crystal  space group  system  theory  result
Sc3YIn2Ga3Sb9  P31m  -  HSEsol  calculated bandgap energy 0.00 eV
Cd3CS  Pmmm  lattice parameters set to Cd3CSe values  RPBE  DOS near E_F (about ±0.2 eV) 0.104 states/eV per atom
ordered Ge0.2Si0.8  R3m  +1.5% (0001) biaxial strain  PBE  directionally averaged hole effective mass (harmonic mean) 0.204 m_e
BaO6BrCl  Cc  +0.8% (010) biaxial strain  PBEsol  d_max from Ba to its first coordination shell 2.989 angstrom; strain along the (010) plane normal -1.224 %
Fe3Co  P4/mmm  -  vdW-DF-C09  DOS near E_F (about ±0.2 eV) 0.614 states/eV per atom; Fermi-surface average of v_F 3.508 10⁵ m/s; DOS spin polarization near E_F 7.32 %; maximum local spin moment 2.539 μ_B
Co2PdSi6  P-3m1  lattice parameters set to Co2NiSi6 values  PBEsol  DOS near E_F (about ±0.2 eV) 0.218 states/eV per atom
Al2GaP2As  P3m1  +3% biaxial strain in the (10-10) plane  GFN1-xTB (tight binding)  energy relative to the unstrained structure 14.40 meV per atom; mean in-plane stress σ_∥ (positive = tensile) 3.457 GPa
W6AlSiC4  P-6m2  -  LDA  DOS near E_F (about ±0.4 eV) 0.614 states/eV per atom